Computed values

Task: estimate the DFT-r2SCAN result for TiRuIrIn (F-43m).
Answer: Poisson's ratio (Hill average) 0.292, longitudinal speed of sound in a polycrystal 5.498 km/s, transverse speed of sound in a polycrystal 2.982 km/s and elastic Debye temperature 397.0 K

Q: What does DFT-PBEsol give for LiNi4Sb (F-43m)?
A: The Poisson's ratio (Hill average) is 0.353, the longitudinal speed of sound in a polycrystal is 5.122 km/s, the transverse speed of sound in a polycrystal is 2.441 km/s and the elastic Debye temperature is 351.9 K.

Task: estimate the HSEsol result for NbAgNi4 (F-43m).
Answer: Poisson's ratio (Hill average) 0.324, longitudinal speed of sound in a polycrystal 5.934 km/s, transverse speed of sound in a polycrystal 3.030 km/s and elastic Debye temperature 441.1 K

Task: estimate the B3PW91 result for cubic perovskite barium metasilicate.
Answer: Poisson's ratio (Hill average) 0.229, longitudinal speed of sound in a polycrystal 7.696 km/s, transverse speed of sound in a polycrystal 4.565 km/s and elastic Debye temperature 679.6 K

Q: What does DFT-PBEsol give for TiMnIrNi (Pmmm) (remark: not the ground state; doubtful: it relaxed to a cell whose proportions differ from the given one's by over 8%)?
A: The Poisson's ratio (Hill average) is 0.277, the longitudinal speed of sound in a polycrystal is 5.086 km/s, the transverse speed of sound in a polycrystal is 2.827 km/s and the elastic Debye temperature is 401.2 K.

Q: What does MACE-MPA-0 (machine-learned potential) give for Cu3ZnO4 (P-43m)?
A: The Poisson's ratio (Hill average) is 0.452.

Task: estimate the DFT-PBEsol result for TaNi5 (F-43m).
Answer: Poisson's ratio (Hill average) 0.292, longitudinal speed of sound in a polycrystal 5.956 km/s, transverse speed of sound in a polycrystal 3.227 km/s and elastic Debye temperature 475.7 K

Task: estimate the DFT-PBEsol result for MgAgInGa (Cm).
Answer: Poisson's ratio (Hill average) 0.350, longitudinal speed of sound in a polycrystal 3.651 km/s, transverse speed of sound in a polycrystal 1.752 km/s and elastic Debye temperature 214.1 K

Task: estimate the DFT-PBEsol result for CaLu2O4 (Fd-3m).
Answer: Poisson's ratio (Hill average) 0.326, longitudinal speed of sound in a polycrystal 5.173 km/s, transverse speed of sound in a polycrystal 2.629 km/s and elastic Debye temperature 357.7 K

Q: What does DFT-HSE06 give for TiRh7 (Fm-3m)?
A: The Poisson's ratio (Hill average) is 0.246, the longitudinal speed of sound in a polycrystal is 6.567 km/s, the transverse speed of sound in a polycrystal is 3.811 km/s and the elastic Debye temperature is 527.4 K.

Q: What does DFT-PBEsol give for Sc2Co3PtAg2 (Fmmm)?
A: The Poisson's ratio (Hill average) is 0.296, the longitudinal speed of sound in a polycrystal is 5.104 km/s, the transverse speed of sound in a polycrystal is 2.745 km/s and the elastic Debye temperature is 375.0 K.

Task: estimate the DFT-PBEsol result for TiWPtCu (Pmmm).
Answer: Poisson's ratio (Hill average) 0.337, longitudinal speed of sound in a polycrystal 4.880 km/s, transverse speed of sound in a polycrystal 2.422 km/s and elastic Debye temperature 334.1 K

Q: What does DFT-PBEsol give for Ta3Pd (Cmmm)?
A: The Poisson's ratio (Hill average) is 0.359, the longitudinal speed of sound in a polycrystal is 4.338 km/s, the transverse speed of sound in a polycrystal is 2.034 km/s and the elastic Debye temperature is 266.3 K.

Task: estimate the DFT-PBEsol result for Sc2RuP (Amm2).
Answer: Poisson's ratio (Hill average) 0.332, longitudinal speed of sound in a polycrystal 5.819 km/s, transverse speed of sound in a polycrystal 2.917 km/s and elastic Debye temperature 378.4 K

Task: estimate the DFT (LDA) result for half-Heusler LiCaP (F-43m).
Answer: Poisson's ratio (Hill average) 0.306, longitudinal speed of sound in a polycrystal 6.137 km/s, transverse speed of sound in a polycrystal 3.247 km/s and elastic Debye temperature 388.8 K

Task: estimate the rVV10 result for KPN2 (Fd-3m).
Answer: Poisson's ratio (Hill average) 0.245, longitudinal speed of sound in a polycrystal 9.916 km/s, transverse speed of sound in a polycrystal 5.760 km/s and elastic Debye temperature 807.2 K

Q: What does DFT-PBEsol give for B3 silver monobromide?
A: The Poisson's ratio (Hill average) is 0.448, the longitudinal speed of sound in a polycrystal is 2.790 km/s, the transverse speed of sound in a polycrystal is 0.861 km/s and the elastic Debye temperature is 95.11 K.
When AgBr (Fm-3m) is measured, the longitudinal speed of sound is 3.06 km/s (low temperature, LA phonon velocity near zone centre) and the Debye temperature is 140 K (calorimetric). When AgBr (rock salt, Fm-3m) is measured, the Poisson's ratio is 0.399 (single crystal, 300 K, Hill average of measured single-crystal constants, ultrasonic pulse).

Task: estimate the DFT-PBEsol result for Cr3W5 (Im-3m).
Answer: Poisson's ratio (Hill average) 0.292, longitudinal speed of sound in a polycrystal 5.627 km/s, transverse speed of sound in a polycrystal 3.051 km/s and elastic Debye temperature 419.6 K

Task: estimate the DFT-HSE06 result for gallium orthotantalate (GaTaO4) (F-43m).
Answer: Poisson's ratio (Hill average) 0.406, longitudinal speed of sound in a polycrystal 5.977 km/s, transverse speed of sound in a polycrystal 2.377 km/s and elastic Debye temperature 274.4 K

Task: estimate the DFT-PBEsol result for γ-copper monoiodide (under 0.5 GPa).
Answer: Poisson's ratio (Hill average) 0.359, longitudinal speed of sound in a polycrystal 3.514 km/s, transverse speed of sound in a polycrystal 1.647 km/s and elastic Debye temperature 186.6 K
Experiment gives CuI (zincblende, F-43m) at ambient pressure a longitudinal speed of sound of 2.797 km/s (single crystal, 300 K, Hill average of single-crystal constants, ultrasonic pulse) and a Debye temperature of 181 K.

Q: What does DFT-PBEsol give for zinc metaborate (ZnB2O4) (C2/c) (remark: doubtful: two programs disagree under PBEsol)?
A: The Poisson's ratio (Hill average) is 0.279 and the longitudinal speed of sound in a polycrystal is 6.778 km/s.

Task: estimate the DFT-HSE06 result for LiHfCu4 (F-43m).
Answer: Poisson's ratio (Hill average) 0.299, longitudinal speed of sound in a polycrystal 4.510 km/s, transverse speed of sound in a polycrystal 2.416 km/s and elastic Debye temperature 333.1 K

Task: estimate the DFT-PBEsol result for InGaV2As4 (Amm2).
Answer: Poisson's ratio (Hill average) 0.400, longitudinal speed of sound in a polycrystal 3.934 km/s, transverse speed of sound in a polycrystal 1.608 km/s and elastic Debye temperature 188.7 K

Task: estimate the DFT-PBEsol result for vacancy-ordered double perovskite cesium hexabromotellurate(IV).
Answer: Poisson's ratio (Hill average) 0.265, longitudinal speed of sound in a polycrystal 2.119 km/s, transverse speed of sound in a polycrystal 1.198 km/s and elastic Debye temperature 120.5 K

Task: estimate the DFT-PBEsol result for Ni8Li3Cu (P-3m1).
Answer: Poisson's ratio (Hill average) 0.300, longitudinal speed of sound in a polycrystal 5.598 km/s, transverse speed of sound in a polycrystal 2.990 km/s and elastic Debye temperature 451.9 K

Task: estimate the DFT-PBEsol result for ZnAl3 (C2/m).
Answer: Poisson's ratio (Hill average) 0.333, longitudinal speed of sound in a polycrystal 5.700 km/s, transverse speed of sound in a polycrystal 2.854 km/s and elastic Debye temperature 380.2 K

Task: estimate the DFT-PBEsol result for MoCu2Al (P2/m).
Answer: Poisson's ratio (Hill average) 0.381, longitudinal speed of sound in a polycrystal 5.419 km/s, transverse speed of sound in a polycrystal 2.377 km/s and elastic Debye temperature 336.5 K

Q: What does DFT-PBEsol give for Hf2NbIn (P4/mmm)?
A: The Poisson's ratio (Hill average) is 0.320, the longitudinal speed of sound in a polycrystal is 3.976 km/s, the transverse speed of sound in a polycrystal is 2.044 km/s and the elastic Debye temperature is 250.1 K.

Task: estimate the DFT-HSE06 result for SrLaFe2O6 (Fm-3m).
Answer: Poisson's ratio (Hill average) 0.284, longitudinal speed of sound in a polycrystal 7.045 km/s, transverse speed of sound in a polycrystal 3.872 km/s and elastic Debye temperature 567.1 K

Task: estimate the DFT-PBEsol result for MgY3O (Pm-3m).
Answer: Poisson's ratio (Hill average) 0.218, longitudinal speed of sound in a polycrystal 5.506 km/s, transverse speed of sound in a polycrystal 3.305 km/s and elastic Debye temperature 389.4 K

Task: estimate the SOGGA result for AlRuGa (Pmmm).
Answer: Poisson's ratio (Hill average) 0.279, longitudinal speed of sound in a polycrystal 6.132 km/s, transverse speed of sound in a polycrystal 3.397 km/s and elastic Debye temperature 443.4 K

Task: estimate the DFT-PBEsol result for TaRuNiAl (F-43m).
Answer: Poisson's ratio (Hill average) 0.407